crystal; space group; case; method; remark; lowest optical phonon at the zone centre (negative if imaginary) [cm⁻¹]
PbGe2SSe2; P3m1; -; PET-MAD-S 1.6 (machine-learned potential); -; 28.46
TiV5C4; P4/m; -; DFT (PBEsol); -; 217.2
hcp Cu; P6_3/mmc; biaxially strained by +4.5% in the (0001) plane; GFN1-xTB (tight binding); -; 78.62
NaLaRuH6; F-43m; -; WC; -; 158.4
ordered Hf0.5Zr0.5; P-6m2; biaxially strained by +2% in the (0001) plane; DFT-LDA; -; 78.20
Co2Pt3Cu2; R3m; -; EAM (force field); -; 34.99
Ba2PtIrSb2; P-6m2; -; hybrid DFT (HSE06); -; 32.83
BaLa2Cu; R-3m; -; DFT (PBEsol); -; 28.63
Hf4ZrS8Te2; P3m1; -; r²SCAN+rVV10; -; 12.65
MnAu5; C2/m; -; PET-OMat-S (machine-learned potential); -; 50.73
In2Al2As3Sb; R3m; -; PET-OMat-S (machine-learned potential); -; 33.34
ScTaP2; P4/mmm; -; DFT (PBEsol); -; 102.1
SrCaBi4O8; Cm; -; MACE-MPA-0+D3(BJ) (machine-learned potential); -; 34.01
SrZnSSe; R3m; -; MACE-MPA-0 (machine-learned potential); -; -35.66
V8FeCoZn2; I4/mmm; -; DFT (PBEsol); -; 61.79
La3Ta2N5O2; I4/mmm; -; MACE-MPA-0 (machine-learned potential); -; -42.85
Au2AgIn; I4/mmm; -; SevenNet-l3i5 (machine-learned potential); -; 53.43
Ti4SnN2; Cmcm; -; PET-OMAD-S (machine-learned potential); -; 91.38
U2Hf; P6/mmm; -; PET-OMat-S (machine-learned potential); -; 91.22
Fe2AsBr; R3m; -; MACE-MPA-0 (machine-learned potential); "not the ground state; doubtful: it relaxed to a cell whose proportions differ from the given one's by over 8%"; 50.76
C34H20F4O2; P-1; at a pressure of 6 GPa; rVV10; doubtful: the cell isn't fully relaxed; 73.36
GeSi5; P-3m1; -1% uniaxial strain along [0001]; GFN1-xTB (tight binding); -; 48.94
TiNbSb; Pnma; -; DFT (PBEsol); -; 45.01
RbZnBi; P4/nmm; -; PET-MAD-S 1.6 (machine-learned potential); -; 39.93
Y2Zr2S7; Fd-3m; -; DFT (PBEsol); -; -78.69
C24H16; P21; at 8 GPa; r²SCAN+D3(BJ); doubtful: the cell isn't fully relaxed; 47.33
SrSi2; P4_332; -; PET-OMAD-S (machine-learned potential); -; 63.04
Zn2GeO4; R-3; -2% uniaxial strain along [0001]; PET-OMAD-S+D3(BJ) (machine-learned potential); -; 56.22
HgCdSTe; R3m; biaxially strained by +2% in the (0001) plane; PET-OMat-S (machine-learned potential); -; 19.45
PdCo2Ge2; P4/mbm; -; MACE-MPA-0 (machine-learned potential); -; 45.34
ReFe; Pmma; -; PET-OMat-S (machine-learned potential); -; 71.97
Fe2NiAlC; P4/mmm; -; DFT (PBEsol); -; 140.8